First-principles data

* single In atom on Te-deficient freestanding monolayer 1H-MoTe2, one Te atom removed from the top surface, adsorbed state reached from the upper face, periodic substrate layer of 62 atoms: HSE06+rVV10 on r²SCAN+rVV10 geometries energy of the highest occupied state referenced to the atom-side vacuum level -5.29 eV, lowest unoccupied level relative to vacuum on the atom side -4.05 eV
* Cu adatom on free-standing 1H-MoTe2 monolayer with a Mo monovacancy, adsorbed state, 62-atom supercell of the sheet: r²SCAN+rVV10 energy of the highest occupied state referenced to the atom-side vacuum level -4.78 eV, lowest unoccupied level relative to vacuum on the atom side -4.37 eV